## H2O2 adsorbed on fluorinated α-Al2O3(0001), with 15.3 bridging F per nm², coverage 0.73 per nm², intact
HSE06-D3//r2SCAN+rVV10 results
remark: not checked against measurements
adsorption energy E$_{ads}$ (negative = exothermic): -0.19 eV

## HfCl$_4$ adsorbed on an amorphous Si$_3$N$_4$ surface carrying 4.3 F and 4.3 NH per nm², molecular adsorption, coverage 0.86 nm⁻²
HSE06-D3//r2SCAN+rVV10 results
remark: not checked against measurements; one small patch, and a learned potential made the glass; the surface is metastable, as it has a lower form
adsorption energy E$_{ads}$ (negative = exothermic): -1.17 eV

## SiF$_4$ adsorbed on Mo(321) with an Si precoverage of 16.2 nm⁻², slab cell with a surface area of 1.11 nm²
RPBE//rev-vdW-DF2 results
remark: the same calculation in rev-vdW-DF2 missed its lab check on clean surfaces
E$_{ads}$ (negative if bound): 0.12 eV
coverage-induced change in adsorption energy from the clean surface (positive if weaker): -0.01 eV

## HBr adsorbed on Si0.5Ge0.5(100)-(2×1), with one H on each dimer atom, coverage 0.82 per nm², intact
ωB97M-V//r2SCAN+rVV10 results
remark: not checked against measurements; one random arrangement of the alloy
adsorption energy E$_{ads}$ (negative = exothermic): -0.22 eV

## fluorinated m-HfO$_2$($\bar{1}$11) (18.3 F/nm²) with adsorbed COS, molecular adsorption, coverage 0.76 nm⁻²
RPBE-D3//r2SCAN+rVV10 results
remark: not checked against measurements; the surface is metastable, as it has a lower form; a bond of the surface opens
adsorption energy E$_{ads}$ (negative = exothermic): -0.11 eV

## Al(CH3CH(CH2)CH3)2(CH3) adsorbed on Al-terminated Al3Ta(110)
rev-vdW-DF2 results
remark: this method missed its lab check; a bond is so stretched that an adsorbate may be little more than its pieces
E$_{ads}$ (negative if bound): -1.51 eV
formation energy (reference species: Al(s), CH$_4$(g), H$_2$(g)): 4.37 eV

## N(CH$_3$)$_3$ adsorbate on Al-terminated γ-TiAl (110)
r2SCAN+rVV10//rev-vdW-DF2 results
remark: the same calculation in rev-vdW-DF2 missed its lab check; the slab's lower magnetic state isn't used
E$_{ads}$ (negative if bound): -1.15 eV
reaction energy to form it from the gases CH$_4$, NH$_3$ and H$_2$: 1.81 eV

## dicobalt hexacarbonyl tert-butylacetylene adsorbed on Ir(111), with a quarter layer of O in fcc hollows (2×2), molecular adsorption, coverage 0.98 nm⁻²
vdW-DF2 results
remark: not checked against measurements; at best metastable, as a reacted form is lower in r2SCAN+rVV10
adsorption energy E$_{ads}$ (negative = exothermic): -0.54 eV

## H2O adsorbed on Si/Ti-terminated C54-TiSi2(131) (axes a < b < c)
r2SCAN+rVV10//rev-vdW-DF2 results
remark: the same calculation in rev-vdW-DF2 missed its lab check
E$_{ads}$ (negative if bound): -1.25 eV

## SiH3(NMe2) adsorbed on bare bixbyite In2O3(111), molecular adsorption, coverage 0.56 nm⁻²
r2SCAN+rVV10 results
remark: not checked against measurements; partly dissociated, with a bond stretched by over 18%; at best metastable, as a reacted form is lower in r2SCAN+rVV10
adsorption energy E$_{ads}$ (negative = exothermic): -1.58 eV

## CH$_3$CH$_2$OH on Ru(0001) with preadsorbed ethylbenzene (1.3 molecules/nm²), 1.59 nm² cell, PhEt: ethylbenzene
optB88-vdW//rev-vdW-DF2 results
remark: the same calculation in rev-vdW-DF2 missed its lab check on clean surfaces
E$_{ads}$ (negative if bound): -0.79 eV

## Si(nPr)Cl3 adsorbed on Si(100)-(2×1), with one H on each dimer atom, molecular adsorption, coverage 0.85 nm⁻²
RPBE-D3//r2SCAN+rVV10 results
remark: not checked against measurements
adsorption energy E$_{ads}$ (negative = exothermic): -0.41 eV

## V(NEtMe)4 adsorbed on bare Cu(111), molecular adsorption, coverage 0.67 nm⁻²
vdW-DF2 results
remark: the same calculation in r2SCAN+rVV10 missed its lab check
adsorption energy E$_{ads}$ (negative = exothermic): -0.86 eV

## benzotriazole adsorbed on dried amorphous SiO2, with strained, exposed Si and 1.4 free OH per nm², molecular adsorption, coverage 0.69 nm⁻²
HSE06-D3//r2SCAN+rVV10 results
remark: the same calculation in r2SCAN+rVV10 missed its lab check; one small patch, and a learned potential made the glass; the surface is metastable, as it has a lower form
adsorption energy E$_{ads}$ (negative = exothermic): -1.75 eV

## NMe3 adsorbed on bare RuAl(110), molecular adsorption, coverage 1.00 nm⁻²
r2SCAN+rVV10 results
remark: this method missed its lab check
adsorption energy E$_{ads}$ (negative = exothermic): -1.26 eV

## H$_2$ on unpassivated amorphous InGaZnO$_4$, molecular adsorption, coverage 0.86 nm⁻²
HSE06-D3//r2SCAN+rVV10 results
remark: not checked against measurements; one small patch, and a learned potential made the glass
adsorption energy E$_{ads}$ (negative = exothermic): -0.22 eV

## CH$_3$NC(CH$_3$)NCH$_2$ on a ScSi(010) surface terminated by both Sc and Si atoms (indexed with c < a < b)
rev-vdW-DF2 results
remark: this method missed its lab check; the program warned about an electronic state
E$_{ads}$ (negative if bound): -3.31 eV
reaction energy to form it from the gases CH$_4$, NH$_3$ and H$_2$: 2.83 eV

## MeOH adsorbed on W(110), with half a layer of O in threefold hollows (2×1), molecular adsorption, coverage 0.88 nm⁻²
r2SCAN+rVV10 results
remark: not checked against measurements
adsorption energy E$_{ads}$ (negative = exothermic): -0.95 eV

## CH$_3$CH$_2$CH$_2$CH$_3$ adsorbed on the Si-terminated TiSi(210) surface (b < c < a)
RPBE//rev-vdW-DF2 results
remark: the same calculation in rev-vdW-DF2 missed its lab check
E$_{ads}$ (negative if bound): 0.24 eV
formation energy w.r.t. CH$_4$(g) + H$_2$(g): 2.62 eV

## SiHCl3 adsorbed on bare Rh(111), coverage 1.01 per nm², intact
vdW-DF2 results
remark: the same calculation in r2SCAN+rVV10 missed its lab check; at best metastable, as a reacted form is lower in r2SCAN+rVV10
adsorption energy E$_{ads}$ (negative = exothermic): -0.44 eV

## MoOBr$_4$ adsorbed on tetragonal MoSi$_2$(110) with mixed Mo/Si termination
RPBE//rev-vdW-DF2 results
remark: the same calculation in rev-vdW-DF2 missed its lab check
E$_{ads}$ (negative if bound): -3.54 eV
formation energy (reference phases: Mo(s), HBr(g), H$_2$O(g), H$_2$(g)): -4.49 eV

## atomic H adsorbed on bare NiSi(010), in the setting Pnma, whose b is the shortest axis, adsorbate loading of 0.89 per nm²
r2SCAN+rVV10 in VASP results
remark: not checked against measurements; the thin slab distorts; the surface is metastable, as it has a lower form
adsorption energy E$_{ads}$ (negative = exothermic): -3.02 eV
E$_{ads}$ (vs. ½ H$_2$): -0.68 eV

## atomic O adsorbed on bare monoclinic WO$_3$(001), adsorbate loading of 0.92 per nm²
r2SCAN+rVV10 results
remark: not checked against measurements
adsorption energy E$_{ads}$ (negative = exothermic): -1.88 eV
E$_{ads}$ (vs. ½ O$_2$): 0.96 eV

## TiCl$_4$ precursor or reactant on an unpassivated monoclinic ZrO$_2$(001) surface, molecular adsorption, coverage 0.93 nm⁻²
RPBE-D3//r2SCAN+rVV10 results
remark: not checked against measurements; the surface is metastable, as it has a lower form; at best metastable, as a reacted form is lower in r2SCAN+rVV10
adsorption energy E$_{ads}$ (negative = exothermic): -2.06 eV

## Al(CH$_3$)Cl$_2$ adsorbed on the Al/Ir-terminated IrAl(110) surface
RPBE//rev-vdW-DF2 results
remark: the same calculation in rev-vdW-DF2 missed its lab check
E$_{ads}$ (negative if bound): -0.93 eV
formation energy (reference phases: Al(s), CH$_4$(g), HCl(g), H$_2$(g)): -2.35 eV

## C$_2$H$_4$ adsorbed on the Co/Si-terminated CoSi$_2$(110) surface
r2SCAN+rVV10//rev-vdW-DF2 results
remark: the same calculation in rev-vdW-DF2 missed its lab check
E$_{ads}$ (negative if bound): -1.61 eV
formation energy w.r.t. CH$_4$(g) + H$_2$(g): 1.01 eV

## NH adsorbed at the bare (110) facet of NiAl, molecular adsorption, coverage 1.08 nm⁻²
rev-vdW-DF2 results
remark: the same calculation in r2SCAN+rVV10 missed its lab check
adsorption energy E$_{ads}$ (negative = exothermic): -4.89 eV